First-principles data

## intermetallic Sc3AuAl2 [P4/mmm, tetragonal]
r²SCAN+SOC results
density of electronic states g(E) within roughly 0.2 eV on either side of the Fermi level: 0.613 states/eV per atom

## Pd5NiGeSi2 [Amm2]
HSE03 results
density of electronic states g(E) within roughly 0.2 eV on either side of the Fermi level: 0.176 states/eV per atom

## barium strontium tantalum oxide (Ba2SrTaO6) [C2/m, monoclinic]
HSE06 hybrid DFT results
density of electronic states g(E) within roughly 0.2 eV on either side of the Fermi level: 0.744 states/eV per atom

## intermetallic VPd, (001) slab, about 12 Å thick, with Ni for the outermost Pd
DFT-LDA results
density of electronic states g(E) within roughly 0.2 eV on either side of the Fermi level: 1.264 states/eV per atom

## intermetallic TaRu [Cmmm, orthorhombic]
HSE06 hybrid DFT results
density of electronic states g(E) within roughly 0.2 eV on either side of the Fermi level: 0.644 states/eV per atom
⟨v_F⟩: 5.329 10⁵ m/s

## intermetallic HfNbMnCo [F-43m, cubic]
TASK results
density of electronic states g(E) within roughly 0.2 eV on either side of the Fermi level: 0.778 states/eV per atom
⟨v_F⟩: 3.775 10⁵ m/s
spin polarisation of the electronic states near the Fermi level: -14.57 %
max. atomic spin moment m_s: 3.005 Bohr magnetons

## manganese aluminum silicide (MnAlSi) [P4/nmm, tetragonal], (001) slab, 5.7 Å film
HSE06 hybrid DFT results
density of electronic states g(E) within roughly 0.2 eV on either side of the Fermi level: 0.274 states/eV per atom
spin polarisation of the electronic states near the Fermi level: 19.65 %
max. atomic spin moment m_s: 3.511 Bohr magnetons

## La2Ni3Si2, (001) film, about 12 Å thick (on the ordered crystal's own axes)
r2SCAN meta-GGA results
density of electronic states g(E) within roughly 0.2 eV on either side of the Fermi level: 0.641 states/eV per atom

## YHfPt4Ga2 [P-6m2], (11-20) surface, 8.6 Å film
DFT (PBEsol) results
density of electronic states g(E) within roughly 0.2 eV on either side of the Fermi level: 0.588 states/eV per atom

## hafnium zinc carbide (Hf2ZnC) [P6_3/mmc, hexagonal]
DFT-LDA results
density of electronic states g(E) within roughly 0.2 eV on either side of the Fermi level: 0.587 states/eV per atom

## strontium magnesium tin silicide (SrMg2SnSi) [I4mm, tetragonal], (100) slab, 9.2 Å film
r²SCAN+D3(BJ)-ATM+SOC results
density of electronic states g(E) within roughly 0.2 eV on either side of the Fermi level: 0.383 states/eV per atom

## intermetallic SrAg4 [I4/mmm, tetragonal]
HISS+SOC results
density of electronic states g(E) within roughly 0.2 eV on either side of the Fermi level: 0.301 states/eV per atom